Simulation summary

* Pb3Si5 [Pmm2]: r²SCAN+SOC atomic volume 26.7 Å³/atom